| crystal | symmetry | case | method | remark | net p spin on the atom (in its PAW sphere) [electrons] |
|---|---|---|---|---|---|
| alpha-quartz SiO2 | - | fluorine interstitial defect (F_i), charge 0, spin 1/2, about C1 symmetry, nucleus: O with 2 Si at 1.68 to 2.04 Å, with the most spin | hybrid DFT (HSE06) | - | 0.663 |
| monoclinic HfO2 | P2_1/c | vacancy–nitrogen defect pair (VO–NO), charge 0, spin 1/2, on the O site with 4 Hf at a mean 2.20 Å and the O site with 3 Hf at a mean 2.08 Å, about C1 symmetry, nucleus: O with 4 Hf at 2.15 to 2.28 Å, 6.05 Å from the atom with the most spin | hybrid DFT (HSE06) | - | 0.004 |
| β-Si3N4 | P63/m | Sb on N's site, charge +1, spin 1/2, on the N site with 3 Si at a mean 1.74 Å, about Cs symmetry, nucleus: N with 3 Si at 1.75 to 1.76 Å, 2.69 Å from the atom with the most spin, mean of 2 alike | hybrid DFT (HSE06) | this charge is never the stable one | 0.080 |